Computed values

Task: estimate the G0W0 from r²SCAN, before the exciton result for rhombohedral SnP2S6 (space group R3, rhombohedral).
Answer: one-shot GW bandgap before subtracting the exciton binding energy 2.48 eV

Task: estimate the G0W0 from r²SCAN, before the exciton result for monoclinic KBe5Al4B11O28 (space group P2, monoclinic).
Answer: one-shot GW bandgap before subtracting the exciton binding energy 10.25 eV

Task: estimate the G0W0 from r²SCAN, before the exciton result for chalcopyrite LiAlTe2.
Answer: one-shot GW bandgap before subtracting the exciton binding energy 3.79 eV

Q: What does G0W0 from r²SCAN, before the exciton give for BaSbF5 (space group Pbcm)?
A: The one-shot GW bandgap before subtracting the exciton binding energy is 7.97 eV.

Task: estimate the G0W0 from r²SCAN, before the exciton result for beta-LiGaO2.
Answer: one-shot GW bandgap before subtracting the exciton binding energy 6.26 eV

Task: estimate the G0W0 from r²SCAN, before the exciton result for Zn2GeS4 (space group I-4).
Answer: one-shot GW bandgap before subtracting the exciton binding energy 3.53 eV

Q: What does G0W0 from r²SCAN, before the exciton give for orthorhombic LiScGeS4 (space group Pnma, orthorhombic)?
A: The one-shot GW bandgap before subtracting the exciton binding energy is 2.88 eV.